First-principles data

| Compound | Space group | Case | Method | Remark | Result |
|---|---|---|---|---|---|
| cubic BAs | F-43m | Sc on B's site, charge 0, atom: B with 4 As at 2.04 to 2.11 Å and 1 Sc at 2.67 Å, 2.7 Å from the defect | r²SCAN ΔSCF | such values missed their lab check, which had only other elements; one k-point can split like atoms by about 0.3 eV | E_B(B 1s) − E_B(B 1s, perfect crystal) 0.22 eV; initial-state contribution to the B 1s core-level shift relative to the perfect crystal 0.29 eV; final-state relaxation contribution to the B 1s BE shift from the perfect-lattice value -0.07 eV |
| the reaction Ru(C2H5)Cl(CO)3* + H* → RuCl(CO)3* + C2H6* on Al/Ru-terminated RuAl(110) | - | - | optB88-vdW//rev-vdW-DF2 | this method puts whole depositions too far uphill; a ligand is bound by another atom than usual | reaction energy E_rxn, non-interacting separate adsorbates -0.07 eV |